Simulation summary

## 2H-molybdenum ditelluride (P6₃/mmc, No. 194), H_Te defect, chemical potentials referenced to the elemental phases
HSE06 results
remark: not checked against measurements
ΔH_f (E_F = E_VBM + E_g/2): 2.11 eV
thermodynamically stable charge state at E_F = E_VBM + E_g/2: 0.00 e
formation energy E_f of the defect with charge +1 for a Fermi level at the top of the valence band: 1.88 eV
formation energy E_f of the defect with charge 0 for a Fermi level at the top of the valence band: 2.11 eV
formation energy E_f of the defect with charge -1 for a Fermi level at the top of the valence band: 2.82 eV

## NH₃_ads + I_ads → NH₂_ads + HI_ads on the Si termination of hexagonal MoSi₂(101̄1)
harmonic transition-state theory on RPBE//rev-vdW-DF2 results
common logarithm of the rate constant of the back reaction in s⁻¹ per site, at 300 °C and unit coverages: 7.3

## isolated neutral Cr–Ni diatomic system, different orbitals for different spins, lowest state found
scalar-relativistic r2SCAN results
excess of α over β electrons at an interatomic distance of 0.6 Å: 4
excess of α over β electrons at an interatomic distance of 0.7 Å: 4
excess of α over β electrons at an interatomic distance of 0.8 Å: 4
excess of α over β electrons at an interatomic distance of 0.9 Å: 4
excess of α over β electrons at an interatomic distance of 1 Å: 2
excess of α over β electrons at an interatomic distance of 1.1 Å: 2

## HF₂⁻-mediated Si–Sn bond scission in the SiGeSn model cluster Si(OH)₃-SnH₃ in water, 3 additional explicit H₂O, etchant at 1 mol L⁻¹, associative reaction path
PBE0-D3(BJ)/SMD//B3LYP-D4 results
remark: this method missed its lab check; in ωB97M-V/SMD it lies below a neighboring minimum, so is no barrier from that side
ΔG of TS2 vs. separated reactants (Si–Sn cleavage, 25 °C): 26.0 kJ/mol

## the gas-phase reaction GeH4 → GeH3 + H
CCSD(T)//PBE0-D3(BJ) results
BDE_298: 356.4 kJ/mol

## polar orthorhombic (Pca21) HfO2 with La on 3.12% of the cation sites and Nb on 3.12% of the cation sites, stress-free, one quasi-random Hf30LaNbO64 cell
r2SCAN+rVV10 results
effective coordination number of La: 6.8
average bond length l_av of La: 2.360 angstrom
effective coordination number of Hf: 6.7
average bond length l_av of Hf: 2.132 angstrom
effective coordination number of Nb: 6.4
average bond length l_av of Nb: 2.047 angstrom

## low quartz (silica), (Vac_O–Ge_Si) defect complex, charge +1, spin 1/2, about C1 symmetry, nucleus: Si with 4 O at 1.61 to 1.62 Å, 3.2 Å from the atom with the most spin
HSE06 results
remark: this charge is never the stable one; the isotropic part lacks core polarization
²⁹Si A-tensor principal component of least magnitude: -22.6 MHz
²⁹Si principal hyperfine coupling constant (intermediate in magnitude): -22.6 MHz
largest-magnitude principal component of A(²⁹Si): -29.3 MHz

## amorphous In-Ga-Zn-O (In:Ga:Zn = 3:1:2), Zn atom (bonded to 3 O; to 4 O without the defect; 1.70 Å from the defect) at an O vacancy (charge 0; the missing O was bonded to 2 In and 2 Zn; nearest metals Zn at 1.7 Å, In at 2.0 Å, Zn at 2.3 Å, In at 2.5 Å and In at 3.2 Å)
LAK on r2SCAN geometries results
remark: such values missed their lab check; a learned potential made the glass; it may ionize in a larger cell
electric quadrupole interaction constant C_Q(⁶⁷Zn): 20.6 MHz

## isolated neutral Co–Hf diatomic system, lowest-energy state found, with respect to the isolated atoms
scalar-relativistic PBE0 results
remark: not checked against measurements
interatomic potential at 0.3 Å: 10602.0 eV
interatomic potential at 0.35 Å: 7011.7 eV
interatomic potential at 0.4 Å: 4722.8 eV
interatomic potential at 0.45 Å: 3273.2 eV
interatomic potential at 0.5 Å: 2333.6 eV
interatomic potential at 0.6 Å: 1248.8 eV

## interstitial N at the (211) twin boundary in θ-CuAl2, solute coverage 2.71 atoms/nm²
r2SCAN results
remark: may include another fault beside the boundary
shortest N-Al contact: 1.85 angstrom
GB expansion along the plane normal, referenced to the clean GB: 0.11 angstrom

## the aqueous oxidation of the Si-Si bond of Si(SiH3)2(OH)-SiH3 (a cluster model of silicon) by H2O2, 6 further explicit waters, etchant at 1 mol/L, multistep oxidation
ωB97M-V/SMD//B3LYP-D4 results
remark: this method missed its lab check
gas-phase electronic component of the free-energy barrier at 25 °C: 23.3 kJ/mol
continuum solvation contribution to the Gibbs energy of activation at 25 °C: 9.3 kJ/mol
zero-point energy contribution to the Gibbs free energy of activation at 25 °C: -0.7 kJ/mol
thermal enthalpy contribution to ΔG‡ at 25 °C: -1.0 kJ/mol
−TΔS contribution to ΔG‡ at 25 °C: 56.8 kJ/mol

## H-passivated Si(100)-2×1 surface made up of H–Si–Si–H dimers, band of the bend of SiH bonded to three Si (4 modes per cell) at the reacting site before the step Si-H* + HfCp(NMe2)3 → Si-Hf(C5H5)(NMe2)2* + HNMe2, cell area 1.2 nm²
rev-vdW-DF2 results
intensity-weighted centroid of the harmonic frequencies: 592 cm-1

## bare cobalt(0001), HfCl4 adsorbed on a full inhibitor layer of (dimethylamino)trimethylsilane (bound by SiMe3(NMe2) → SiC5H14N* + ½ H2; 2.0 per nm²), less one molecule per cell,, 1.47 nm² supercell
r2SCAN+rVV10 results
d_min(Cl_molecule–Co_surface): 2.44 angstrom
d_min(Hf_molecule–Co_surface): 2.42 angstrom
height of the precursor's Hf relative to the undisturbed layer's topmost non-H atom: -2.9 angstrom
net Bader charge on the adsorbed molecule: -0.60 e

## reaction Ru(CH3NC(CH3)NCH2)* → Ru* + CH3NC(CH3)NCH2* on Ru/Si-terminated CsCl-type RuSi(110)
harmonic transition-state theory on optB88-vdW//rev-vdW-DF2 results
remark: the same calculation in rev-vdW-DF2 missed its lab check on barriers; the saddle is mainly another motion than the bond's breaking
log10 of the forward rate coefficient in s⁻¹ at 200 °C: -0.5
log10 of the forward rate coefficient in s⁻¹ at 300 °C: 2.1
log10 of the forward rate coefficient in s⁻¹ at 400 °C: 3.9
common logarithm of the rate constant of the back reaction in s⁻¹ per site, at 300 °C and unit coverages: 5.9

## interstitial O in amorphous In-Zn oxide (In:Zn = 1:2), at a site where it rests at charge 0 as a peroxide ion, with O bonded to In at 2.18 Å, In at 2.23 Å, In at 2.32 Å, and O bonded to Zn at 2.02 Å, Zn at 2.05 Å, Zn at 2.27 Å
HISS results
remark: a learned potential made the glass; not checked against measurements, and a related check on crystals missed; a single hole may be bound too weakly; one site in one model; includes a lasting rearrangement of the glass; a lower form of another sort isn't counted
effective electron correlation energy (U): -1.45 eV

## amorphous In-Ga-Zn-O (In:Ga:Zn = 5:1:3), In atom (with a share of the trapped electrons; neighbours O at 2.06, 2.13 and 2.20 Å; nearest metal Zn at 2.56 Å; 2.83 Å from the defect) at interstitial H (charge -1; as a hydroxyl; nearest metals Zn at 2.7 Å, In at 2.8 Å, In at 2.8 Å, In at 2.8 Å and Zn at 2.9 Å)
HSE06 on r2SCAN geometries results
remark: such values missed their lab check, which had only other elements; a learned potential made the glass; it may ionize in a larger cell; metals trap two of the electrons, and in HSE06 such forms are almost never as stable as charge +1; includes a lasting rearrangement of the glass
¹¹⁵In C_Q: -453 MHz
asymmetry parameter of the nuclear quadrupole interaction: 0.53

## amorphous In-Ga-Zn-O (In:Ga:Zn = 2:1:3), O atom (bonded to 2 In and 1 Zn; 3.00 Å from the defect) at interstitial H (charge -1; as a hydroxyl; nearest metals Zn at 2.3 Å, Zn at 2.4 Å, Zn at 2.5 Å, In at 2.5 Å and Zn at 2.7 Å)
r2SCAN results
remark: such values missed their lab check; a learned potential made the glass; it may ionize in a larger cell; metals trap two of the electrons, and in HSE06 such forms are almost never as stable as charge +1; includes a lasting rearrangement of the glass
C_Q (e²qQ/h) of ¹⁷O: 4.22 MHz
asymmetry parameter of the nuclear quadrupole interaction: 0.75

## F atom elimination from RhF₂(OH) upon gas-phase electron capture to leave the RhF(OH)⁻ anion
r2SCAN-D4//ωB97X-D3(BJ) results
remark: not checked against measurements
reaction threshold energy from thermochemistry at 0 K: 1.30 eV

## asymmetric 48.9° grain boundary (1 -4 0)/(-10 -2 7) (Σ51) in L12 Al3Lu
LAK + Landauer transport results
remark: the same calculation in r2SCAN missed its lab check on pure metals' clean boundaries; a form of nearly equal energy has another resistance
AR: 1.97 fΩ m²
mean reflection coefficient for electrons arriving from the (1 4̄ 0) grain: 53.3 %
mean reflection coefficient for electrons arriving from the (1̄0 2̄ 7) grain: 52.4 %
area-normalized Landauer conductance: 0.2679 ×10¹⁵ S/m²

## aqueous scission of the silicon–oxygen bond in Si(OSiH₃)₂(OCH₃)-OSiH₃ (a molecular model for SiO₂) by HF in the presence of H₃O⁺, 3 extra explicit H2O, [preassociated etchant] = 1 M, associative mechanism
r2SCAN-D4/SMD//B3LYP-D4 results
remark: this method missed its lab check
Gibbs free energy of the product complex relative to the separated reactants at 25 °C: 23.4 kJ/mol

## arsenic triselenide (C2/m, No. 12), Bᵢ defect
r2SCAN+rVV10 results
B–Se nearest-neighbour bond length for charge +3: 2.04 angstrom
B–Se nearest-neighbour bond length for charge +1: 2.05 angstrom
B–Se nearest-neighbour bond length for charge -3: 2.06 angstrom

## isolated neutral C–Xe diatomic system, lowest state found, impact parameter b = 0, vs. E_cm
scalar-relativistic r2SCAN results
remark: not checked against measurements
r_min(E = 1 eV): 1.871 angstrom
r_min(E = 3 eV): 1.684 angstrom
r_min(E = 10 eV): 1.440 angstrom
r_min(E = 30 eV): 1.200 angstrom
r_min(E = 100 eV): 0.919 angstrom
r_min(E = 300 eV): 0.662 angstrom

## gas-phase dissociation RhMe → Rh + CH3
B2GP-PLYP-D3(BJ)//ωB97X-D3(BJ) results
remark: not checked against measurements; a ground state's spin is unsure; an atom's spin-orbit lowering may be too small
bond dissociation energy at 0 K: 2.32 eV

## rutile SnO2 (P42/mnm), Ca on Sn's site
r2SCAN with HSE06 band edges results
maximum stable charge state: 0.00 e
lowest charge state that is stable: -2 e